Computed values

formula & space group & case & theory & remark & ΔH$_{f}$ [eV per atom] \\
\hline
CsKSF$_{6}$ & No. 149 & - & PBEsol+D3(BJ) & - & -2.18 \\
Cd5OSe4 & I-4m2 & - & MACE-MPA-0 (machine-learned potential) & - & -0.69 \\
PtZrTiSe6 & Cm & - & TM & doubtful: it includes the strain energy of another functional's geometry & -0.95 \\
AuAlTi2O6 & P4/mmm & - & HSE06 hybrid DFT & - & -1.89 \\
Mg$_{2}$Al$_{2}$MnS$_{6}$ & No. 12 & - & DFT (PBEsol) & - & -1.10 \\
Rb$_{2}$SiAsP & No. 46 & - & DFT (PBEsol) & - & -0.46 \\
Mg$_{2}$AgCl$_{5}$ & No. 63 & - & r2SCAN meta-GGA & - & -1.71 \\
Cu$_{2}$SiTe$_{3}$ & No. 9 & - & DFT-LDA & doubtful: it includes the strain energy of another functional's geometry & 0.08 \\
Zr$_{2}$WGe$_{6}$ & No. 21 & - & BLYP & - & -0.08 \\
Hg$_{3}$SnSe$_{2}$Te$_{2}$ & No. 123 & - & PET-OMAD-S (machine-learned potential) & - & -0.14 \\
Rh$_{2}$ZnAuBi$_{8}$ & No. 139 & - & PET-OMat-S (machine-learned potential) & - & -0.07 \\
CsBaHgBi & No. 216 & - & DFT (PBEsol) & - & -0.56 \\
AgPd$_{2}$Zn & No. 225 & - & DFT-LDA & - & -0.32 \\
Li$_{3}$AuZn & No. 15 & - & DFT (PBEsol) & - & -0.33 \\
AgCuZnSiSe$_{4}$ & No. 82 & - & HSE06 hybrid DFT & - & -0.51 \\
Zn$_2$CsI$_5$ & C2, #5 & - & HSE06 hybrid DFT & - & -1.08 \\
Y$_{3}$ScGa$_{4}$O$_{12}$ & No. 6 & - & MACE-MPA-0 (machine-learned potential) & - & -2.83 \\
VSn$_{3}$SSe$_{7}$ & No. 156 & - & DFT-LDA & - & -0.39 \\
SnGeSi$_{4}$N$_{8}$ & No. 6 & - & WC & doubtful: it includes the strain energy of another functional's geometry & -0.80 \\
K2CrCl2Br2 & I4/mmm & - & PET-OMat-S (machine-learned potential) & - & -1.57 \\
SnGe$_{4}$Si$_{7}$ & No. 156 & - & rSCAN & doubtful: it includes the strain energy of another functional's geometry & 0.06 \\
Co$_{3}$Pd & No. 194 & ferromagnetic & DFT (PBEsol) & - & 0.02 \\
MgAg$_{2}$SiS$_{2}$Se$_{2}$ & No. 5 & - & HSE06 hybrid DFT & - & -0.68 \\
Ca3Sc2O6 & I4/mmm & - & mBEEF & doubtful: it includes the strain energy of another functional's geometry & -3.33 \\
Ir$_{2}$PtCu & No. 123 & - & SevenNet-l3i5 (machine-learned potential) & - & 0.16 \\
MgZn$_{5}$S$_{3}$Te$_{3}$ & No. 156 & - & PET-OMAD-S+D3(BJ) (machine-learned potential) & - & -0.64 \\
TiMoWO$_{9}$ & No. 99 & - & r2SCAN meta-GGA & - & -2.04 \\
InSH & No. 6 & - & PET-OMat-S (machine-learned potential) & doubtful: it includes the strain energy of another functional's geometry & -0.37 \\
Li5IrO4 & C2/m & - & MACE-MPA-0 (machine-learned potential) & - & -1.67 \\
Na2PdI6 & R-3 & - & r2SCAN+D3(BJ) & - & -0.97 \\
PbMg3SeTe3 & Pmm2 & - & PBEsol+D3(BJ) & doubtful: it includes the strain energy of another functional's geometry & -0.60 \\
Zr$_{4}$TiIn$_{5}$ & No. 123 & - & r2SCAN meta-GGA & - & -0.40 \\